Simulation summary

## Sr2GaNbO6 [I4/m]
N12 results
remark: doubtful
electron effective mass: 1.53 m_e

## Mg2NiBr6 [C2/m], two-dimensional (2D) nanosheet, 1 monolayer
HSE03 results
remark: doubtful
electron effective mass: 2.33 m_e

## TaIrO4 [C2/m]
GGA-PBEsol results
electron effective mass: 0.59 m_e

## BiSF [Pnma], two-dimensional (2D) nanosheet, 3 monolayers
r²SCAN+D3(BJ) results
electron effective mass: 0.37 m_e

## BaBi2O6 [P-31m]
GGA-PBEsol results
electron effective mass: 0.44 m_e

## InAl2P2As [P63mc]
MGGAC results
electron effective mass: 0.37 m_e

## Fr2NbSeBr5 [I4mm]
TM results
electron effective mass: 1.74 m_e

## KGeF3 [P21/m]
r²SCAN+SOC results
remark: doubtful
electron effective mass: 1.34 m_e

## tungsten telluride [P-6m2], two-dimensional (2D) nanosheet, 2 monolayers
r²SCAN+rVV10 results
electron effective mass: 0.30 m_e

## W2SeTe3 [P2/m], two-dimensional (2D) nanosheet, 1 monolayer
rev-vdW-DF2 results
electron effective mass: 0.36 m_e

## Al3In3Ga2P2As6 [Cm]
GGA-PBEsol results
electron effective mass: 0.06 m_e

## Ag2SiSTe2 [Cmc21]
GGA-PBEsol results
electron effective mass: 0.11 m_e

## Sr8TeSe3H8 [C2/m]
GGA-PBEsol results
remark: doubtful: it relaxed to a cell whose proportions differ from the given one's by over 8%
electron effective mass: 0.40 m_e

## HfZr3Pt4Ga2Bi2 [C2]
r²SCAN results
electron effective mass: 0.79 m_e

## Cs2Ga2As2O [C2/m]
r²SCAN+D4 results
electron effective mass: 0.30 m_e

## AsP5 [Cm]
r²SCAN-L results
electron effective mass: 0.30 m_e